crystal  symmetry  method  minimum hafnium–selenium bond distance d_min [Å]  minimum zirconium–selenium bond distance d_min [Å]
ZrHf2Se  Cmcm  r2SCAN meta-GGA  2.73  2.87